Within transition-state theory on rev-vdW-DF2//r²SCAN+rVV10, the reaction O-H* + HfCp(OMe)3 → O-Hf(C5H5)(OMe)2* + MeOH (HfCp(OMe)3 = (cyclopentadienyl)trimethoxohafnium) at a full inhibitor layer of bis(dimethylamino)dimethylsilane (bound by SiMe2(NMe2)2 + H* → SiC4H12N* + C2H7N; 2.1 per nm²) on amorphous SiO<sub>2</sub> with 4.1 OH/nm² (1.45 nm² supercell, gas pressure 10 Pa) (remark: not checked against measurements; one patch of a glass that a learned potential made; the slab has a lower form; with estimated vibrations) is found to have a log10 of the net turnover frequency in s⁻¹ at 150 °C, neglecting competing reactions of -8.6, a log10 of the net turnover frequency in s⁻¹ at 250 °C, neglecting competing reactions of -8.1 and a log10 of the net turnover frequency in s⁻¹ at 350 °C, neglecting competing reactions of -7.8.

The reaction C3H9OSi* + H2O → C3H10OSi + OH* at a full inhibitor layer of (dimethylamino)trimethylsilane (bound by SiMe3(NMe2) + H* → SiC3H9* + C2H7N; 2.5 per nm²) on amorphous HfO<sub>2</sub> with 6.7 OH/nm² (1.19 nm² supercell, gas pressure 10 Pa) was studied in transition-state theory on rev-vdW-DF2//r²SCAN+rVV10 (remark: r2SCAN+rVV10 missed its lab check on layers' densities and losses; one patch of a glass that a learned potential made), where its log10 of the net turnover frequency in s⁻¹ at 150 °C, neglecting competing reactions equals -0.9, its log10 of the net turnover frequency in s⁻¹ at 250 °C, neglecting competing reactions equals -0.7, its log10 of the net turnover frequency in s⁻¹ at 350 °C, neglecting competing reactions equals -0.5 and its log10 of the net turnover frequency in s⁻¹ at 450 °C, neglecting competing reactions equals -0.3.

The reaction AlMe3 → AlMe2* + Me* (AlMe3 = trimethylaluminium) at a full inhibitor layer of butanethiol (bound by BuSH → C4H9S* + ½ H2; 5.7 per nm²) on clean (0001) surface of ruthenium (1.57 nm² supercell, gas pressure 10 Pa) was studied in transition-state theory on rev-vdW-DF2//r²SCAN+rVV10 (remark: not checked against measurements; from a constrained structure, not a true saddle; the inhibitors move aside, over an unknown barrier; the product can fall back, so it assumes a further step that takes 1 s; the top may be a constrained point on the way into the layer; with estimated vibrations), where its log10 of the net turnover frequency in s⁻¹ at 150 °C, neglecting competing reactions equals -21.2, its log10 of the net turnover frequency in s⁻¹ at 250 °C, neglecting competing reactions equals -18.2 and its log10 of the net turnover frequency in s⁻¹ at 350 °C, neglecting competing reactions equals -17.5.

Within transition-state theory on HSE06-D3(BJ)//r²SCAN+rVV10, the reaction [C4H10O3P]* + Mo(CO)6 → [C4H10O3P]Mo(CO)5* + CO at a full inhibitor layer of butylphosphonic acid (bound by BuPO3H2 + OH* → PC4H10O3* + H2O; 5.4 per nm²) on amorphous Al<sub>2</sub>O<sub>3</sub> with 7.2 OH/nm² (1.11 nm² supercell, gas pressure 10 Pa) (remark: not checked against measurements; a higher saddle may lie on the way; from a constrained structure, not a true saddle; one patch of a glass that a learned potential made; the constraint may raise the top; the reference layer relaxed to a lower form; the slab has a lower form; with estimated vibrations) is found to have a log10 of the net turnover frequency in s⁻¹ at 150 °C, neglecting competing reactions of -26.0, a log10 of the net turnover frequency in s⁻¹ at 250 °C, neglecting competing reactions of -21.1 and a log10 of the net turnover frequency in s⁻¹ at 350 °C, neglecting competing reactions of -17.7.